According to rev-vdW-DF2//r2SCAN+rVV10, the etch step (*Ge)GeH2Cl + H(g) → *Ge• + GeH3Cl(g) (H• breaking the last Ge-Ge back bond) on Ge(111), with one H on each top Ge atom (1.25 nm² cell) (remark: not checked against measurements) has an E_ads before reaction (negative = bound) of -0.04 eV, a reaction energy from the separated reactants to the separated products of -1.10 eV, a reaction energy to the adsorbed products, referenced to the separated reactants, excluding desorption of -1.36 eV and an energy change on desorption of the gaseous product of 0.26 eV.

At the HSE06-D3(BJ)//r2SCAN+rVV10 level, the reaction O-H* + Zr(NMe2)4 → O-Zr(NMe2)3* + HNMe2 (first ligand exchange) on Si(100)-(2×1), with one OH and one H on each dimer, and every OH on the same side of the row (1.18 nm² cell) (remark: not checked against measurements) shows an adsorption energy E_ads of the reactant (negative = exothermic) of -1.35 eV.

According to RPBE//r2SCAN+rVV10, the reaction Fe(CO)5 → Fe(CO)4* + CO (neutral ligand's displacement) on hydroxylated monoclinic-phase HfO2 (-111), OH site density 2.3 per nm² terminal plus 2.3 per nm² bridging (1.31 nm² cell) (remark: not checked against measurements) has an E_ads before reaction (negative = bound) of 0.53 eV, a reaction energy from separated reactants to separated products of 1.95 eV, an E(separated products, best site found) − E(separated reactants) of 1.54 eV, a reaction energy to the adsorbed product state, referenced to the separated reactants, before desorption of 1.92 eV and a ΔE_des of the gaseous product of 0.02 eV.

At the rev-vdW-DF2//r2SCAN+rVV10 level, the reaction O-Sn(NMe2)3* + H2S → O-Sn(NMe2)2(SH)* + HNMe2 (co-reactant's ligand exchange; following O-H* + Sn(NMe2)4 → O-Sn(NMe2)3* + HNMe2; the grafted Sn is bonded to one O of the surface) on α-cristobalite SiO2(101) surface with 4.9 single silanol groups/nm² (1.63 nm² cell) (remark: not checked against measurements) shows an adsorption energy E_ads of the reactant (negative = exothermic) of -0.51 eV, a reaction energy from separated reactants to separated products of -0.65 eV, a ΔE_rxn from separated reactants to products still adsorbed on the surface of -0.70 eV and an energy required to desorb the gaseous product of 0.05 eV.

According to HSE06-D3(BJ)//r2SCAN+rVV10, the etch step SF6(g) → 2 F (each on 1 Si) + SF4 (on 1 Ge), where the SF4 is held only through its F, with no bond from its S to the surface (SF6 breaking its S-F bond) on clean Si0.5Ge0.5(100) p(2×2) with asymmetric dimers (1.22 nm² cell) (remark: not checked against measurements; one random arrangement of the alloy) has an adsorption energy E_ads before reaction (negative = exothermic) of -0.28 eV and a relative energy of the product (separated reactants = 0) of -4.55 eV.

At the RPBE//r2SCAN+rVV10 level, the reaction N-H* + TiCp(NMe2)3 → N-Ti(C5H5)(NMe2)2* + HNMe2 (first ligand exchange) on β-Si3N4(0001) terminated with 6.0 NH2 and 6.0 NH groups per nm² (1.50 nm² cell) (remark: not checked against measurements) shows an adsorption energy E_ads of the reactant (negative = exothermic) of 0.56 eV, a reaction energy from separated reactants to separated products of 1.23 eV, a reaction energy at the best site found, after byproduct desorption and relative to the separated reactants of 0.97 eV and a ΔE_rxn from separated reactants to products still adsorbed on the surface of 2.99 eV.